Calculated properties

At the HISS level, a regular La-O bond near the interface of amorphous La2O3 on amorphous HfO2 (0.9 Å into the amorphous HfO2 from interface 1, total charge 0, reaction: La-O + H2 → La-H + H-O) (remark: one path at one site in one model; the H2 is bound to the site; not checked against measurements) shows an activation barrier in the forward direction of 0.47 eV, a backward barrier of 0.42 eV and a reaction energy of 0.05 eV.
At the HSE06 level, an O vacancy with added H near the interface of amorphous Hf0.5Zr0.5O2 on amorphous SiO2 (0.3 Å into the amorphous Hf0.5Zr0.5O2 from interface 1) (remark: one site in one model; the passivant doesn't stay bonded at the defect; this method missed its lab check) shows an isotropic Hf-177 hyperfine coupling constant of the atom with the largest spin density, charge state +2 of 115.8 MHz.
At the r2SCAN on HSE06 geometries level, the Ca-Ca pair (Ca_Y–Ca_Y) in cubic Y2O3 in Ia-3 (charge -1, spin 1/2, on the Y site with 6 O at a mean 2.28 Å and the Y site with 6 O at a mean 2.28 Å, about C1 symmetry, nucleus: O with 3 Y at 2.24 to 2.27 Å and 1 Ca at 2.38 Å, 2.98 Å from the atom with the most spin) (remark: this charge is never the stable one) shows an eQV_zz/h at the ¹⁷O nucleus of -1.72 MHz and a spin density integrated over the atom's Voronoi cell of 0.054 electrons.
According to PBEsol on HSE06 geometries, O on N's site next to Zr on Al's site in wurtzite AlN in P63mc (charge +1, spin 1/2, about Cs symmetry, nucleus: Al with 4 N at 1.88 to 1.90 Å, 3.28 Å from the atom with the most spin, mean of 2 alike) (remark: the isotropic part lacks core polarization) has an isotropic component of the aluminum-27 hyperfine interaction of 3.59 MHz and a ²⁷Al anisotropic hyperfine constant b (A∥ = a + 2b) of 0.86 MHz.
According to r2SCAN ΔSCF on r2SCAN+rVV10 geometries, a C atom (bonded to 4 C; one of 2 alike) of intact adsorbed 2,2,6,6-tetramethyl-3,5-heptanedione (enol) on clean (111) surface of copper (surface coverage 0.67 nm⁻²) (remark: not checked against measurements) has a core-level C 1s binding-energy shift (relative to C bonded to 4 C in gaseous Hthd, a mean over 2 such atoms, after adding the adsorbate-free surface's work function) of -0.51 eV, an initial-state part of the C 1s shift (relative to C bonded to 4 C in gaseous Hthd, a mean over 2 such atoms, after adding the adsorbate-free surface's work function) of 1.01 eV and a final-state (screening) part of the C 1s shift (relative to C bonded to 4 C in gaseous Hthd, a mean over 2 such atoms, after adding the adsorbate-free surface's work function) of -1.52 eV.
According to r2SCAN+rVV10, one N2 molecule in glassy Ta3N5 (energetically preferred site in one glass model, centered 1.84 Å from the nearest atom of the unperturbed network, closest approach N–N at 2.31 Å, guest at rest) (remark: a learned potential made the glass; bonds of the glass change; for the intact gas, which may also react with the glass) has a highest harmonic vibrational wavenumber of the guest in the rigid glass of 2420 cm^-1, a 2nd highest harmonic frequency from the guest-only partial Hessian of 350 cm^-1, an ω_harm of the guest (3rd highest mode, fixed host) of 290 cm^-1, a 4th highest guest harmonic frequency in the frozen-host approximation of 250 cm^-1, a 5th highest guest harmonic frequency in the frozen-host approximation of 200 cm^-1 and a 6th highest guest harmonic frequency in the frozen-host approximation of 120 cm^-1.
At the HSE06 level, interstitial H near the interfaces of the ZrO2/SiO2 stack on Si(001) (0.4 Å into amorphous ZrO2 from interface 2 = first SiO2/ZrO2 boundary, +1 state bonded to 1 O, -1 state bonded to 2 Zr) (remark: one site in one model; one charge is only metastable; includes a wider rearrangement of the stack; the H stays a proton, with its electrons on the stack's own atoms; this method missed its lab check) shows an Et − Ev (+1/0), Si of 1.70 eV, an EC − Et (+1/0, Si) of -0.58 eV, a (+1/0) charge transition level above the a-SiO2 VBM of 5.17 eV, a CTL (+1/0) depth below the a-SiO2 CBM of 2.30 eV, a (+1/0) charge transition level above the a-ZrO2 VBM of 4.80 eV and a CTL (+1/0) depth below the a-ZrO2 CBM of 0.26 eV.
At the DD-PBE0 on HSE06 geometries level, Pd replacing Si (Pd_Si) in 4H-SiC (4H polytype, charge -2, spin 1, on the hexagonal site of Si, about C3v symmetry, nucleus: C with 3 Si at 1.81 to 1.83 Å and 1 Pd at 2.09 Å, 2.09 Å from the atom with the most spin, mean of 3 alike) (remark: the ground state is unsure) shows an isotropic HFCC for ¹³C of 16.0 MHz, a b(¹³C) (where A∥ = a + 2b) of 10.0 MHz and a spin density integrated over the atom's Voronoi cell of 0.236 electrons.